DFT results

| Compound | Case | Theory | Remark | Result |
|---|---|---|---|---|
| gallium phosphide (110) [F-43m]/germanium(110) [Fd-3m] interface | - | r2SCAN+rVV10 | - | work of separation 2.23 J/m²; shortest distance across 2.37 Å; interface dipole 0.01 eV |
| Cd0.5625Mg0.4375S/ZnSe on ZnSe(001) | - | HSE06 with spin–orbit coupling | - | electron barrier from the first layer into the second 0.316 eV; hole barrier from the first layer into the second -0.964 eV; computed first layer's gap 2.972 eV; computed second layer's gap 2.323 eV |
| P4/mmm FeNi(100) on Pnnm RuSb2(110) | - | r2SCAN+rVV10 with HSE06 band edges | this method failed a lab check: a barrier's change between two metals on one substrate | electron barrier -0.04 eV; hole barrier 0.56 eV |
| In$_{x}$Ga$_{1-x}$P (x = 0.3125)–In$_{x}$Ga$_{1-x}$P (x = 0.5) heterointerface on a (001) GaAs substrate | - | HSE06 with spin–orbit coupling | - | electron barrier from the first layer into the second -0.089 eV; hole barrier from the first layer into the second 0.069 eV; computed first layer's gap 1.960 eV; computed second layer's gap 1.940 eV |
| largely disordered Hf3Ru on amorphous Al2O3 with 7 O/nm² between them | - | r2SCAN with HSE06 band edges | a learned potential made the glass; doubtful | hole barrier 4.82 eV |
| V$_{3}$Rh–Cd$_{2}$SeTe(001) interface | - | r2SCAN | - | interface energy 1.18 J/m² |
| bismuth oxytelluride (112) [I4/mmm]/Ba$_{2}$PdF$_{6}$(111) [Cmce] interface | - | r2SCAN+rVV10 | - | work of separation 0.66 J/m²; shortest distance across 2.25 Å; interface dipole 2.00 eV |
| tungsten(110) on magnesium titanate (10−14) | - | r2SCAN+rVV10 | - | spacing 1.38 Å |
| Fm-3m PtIn2(110) on F-43m GaSb(110) | - | r2SCAN+rVV10 | - | shortest distance across 2.67 Å; interface dipole 0.15 eV |
| Rh(001) on HfO2(101) (tetragonal zirconia structure) | - | r2SCAN+rVV10 | this method failed a lab check: a work of adhesion's change between two substrates | work of separation 1.64 J/m²; work of adhesion (at most twice the metal's surface energy) 1.64 J/m²; contact angle 118 degrees |
| NbCrN–gallium arsenide (100) interface | - | r2SCAN with HSE06 band edges | this method failed its lab check | electron barrier 0.49 eV; hole barrier 0.74 eV |
| crystalline Pt3Ni on amorphous HfSiO4 | - | r2SCAN | a learned potential made the glass; this method failed its lab check | effective work function 5.515 eV |
| titanium silicon carbide–cadmium sulfide (0001) interface | - | r2SCAN | - | interface energy -2.18 J/m² |
| Cl interstitial at the NiSi$_{0.5}$Ge$_{0.5}$(010)/Si$_{0.5}$Ge$_{0.5}$(001) interface | at a coverage of 1.62 × 10¹⁴ atoms cm⁻² | HSE06 | a lone dopant may differ; an idealized interface; the same calculation in r2SCAN failed its lab check | electron barrier 0.52 eV; hole barrier 0.40 eV |
| Fe(110) on WO3(−101) (monoclinic tungsten trioxide structure) | - | r2SCAN+rVV10 with HSE06 band edges | - | electron barrier 0.00 eV |
| amorphous Ba$_{0.6}$Ti$_{0.4}$O$_{1.4}$ on gallium nitride | - | r2SCAN | a learned potential made the glass | insulator density 4.466 g/cm³; insulator's optical permittivity 3.382 |
| β-(Al$_{x}$Ga$_{1-x}$)$_{2}$O$_{3}$ (x = 0.125)–β-(In$_{x}$Ga$_{1-x}$)$_{2}$O$_{3}$ (x = 0.125) heterointerface on a (001) β-Al$_{0.25}$Ga$_{1.75}$O$_{3}$ substrate | - | a dielectric-dependent hybrid with spin–orbit coupling | - | electron barrier from the first layer into the second -0.395 eV; computed first layer's gap 5.297 eV; computed second layer's gap 4.898 eV |
| titanium hydride (101) [I4/mmm]/Sr$_{2}$PdO$_{3}$(001) [Immm] interface | - | r2SCAN+rVV10 | - | shortest distance across 1.86 Å; interface dipole 1.97 eV |
| WNi$_{4}$–gallium nitride (10-10) interface | - | r2SCAN | - | interface energy 2.49 J/m² |
| Bi$_{3}$Se$_{4}$(0001) [R-3m]/xenon(111) [Fm-3m] contact | - | r2SCAN+rVV10 with HSE06 band edges | this method failed a lab check: a barrier's change between two metals on one substrate | electron barrier 3.63 eV; hole barrier 3.34 eV |
| Ta2C on c-BN(001) | - | r2SCAN | - | interface energy 3.62 J/m² |
| erbium monosilicide–gallium phosphide (100) interface | - | r2SCAN | - | interface energy -0.16 J/m² |
| Si$_{0.75}$Ge$_{0.25}$ on (001) Si with N substitution for either Ge or Si at the interface | at a coverage of 0.84 × 10¹⁴ atoms cm⁻² | r2SCAN | another sort of site lies lower; the alloy is an ordered stand-in; a nearly equal site gives another shift | segregation energy (from the interior of Si) -0.13 eV; segregation energy (from the interior of Si0.75Ge0.25) 0.02 eV; shift of the band offsets (Si0.75Ge0.25 less Si) 0.01 eV |
| Ti$_{5}$Si$_{3}$(10-11)/Si(001) junction with Y replacing Ti at the interface | at a coverage of 1.69 × 10¹⁴ atoms cm⁻² | r2SCAN | an idealized interface; this method failed its lab check | shift of the electron barrier (doped less clean) -0.05 eV |